r2SCAN meta-GGA predicts that Si,C-codoped wurtzite AlN with 8.33% of the cation sites occupied by Si and 8.33% of the anion sites by C (stress-free, one quasi-random Al44Si4C4N44 cell) (remark: the same calculation in r2SCAN+rVV10 missed its lab check) has a square of the thickness-mode electromechanical coupling factor kt of 6.3 %.